DFT results

Fe3Si4 (space group C2/m) was studied in r²SCAN, where its elastic constant (C11) equals 284 GPa, its elastic constant (C12) equals 93.3 GPa, its elastic constant (C13) equals 70.6 GPa, its elastic constant (C22) equals 196 GPa, its elastic constant (C23) equals 123 GPa and its elastic constant (C33) equals 246 GPa.